Formula & System & Theory & Remark & Result \\
\hline
clean ruthenium (0001) surface & reaction [C3H8N]* + HfCl4 → Cl* + [C3H8N]HfCl3* at a full inhibitor layer of trimethylamine (bound by NMe3 → C3H8N* + ½ H2; 3.2 per nm²), 1.57 nm² cell & r²SCAN+rVV10 & - & TS bond length of the reacting Hf–N pair 2.26 Å; TS bond length of the reacting Hf–Cl pair 3.05 Å; TS bond length of the reacting Cl–Ru pair 3.11 Å \\
amorphous In-Zn mixed oxide with a molar In-to-Zn ratio of 2:1 & O atom (neighbours Zn at 2.05 Å (which has 4 O), In at 2.10 Å (5 O), In at 2.30 Å (6 O), In at 2.35 Å (6 O); 3.59 Å from the defect) at interstitial H (charge -1; as H on metal; nearest metals Zn at 1.6 Å, Zn at 1.7 Å, In at 3.0 Å, Zn at 3.3 Å and In at 3.4 Å) & LAK on r²SCAN geometries & such values missed their lab check; a learned potential made the glass; usually not the lowest form at this charge & ¹⁷O quadrupole coupling constant (C_Q) -4.17 MHz; asymmetry parameter η of the electric field gradient tensor 0.46 \\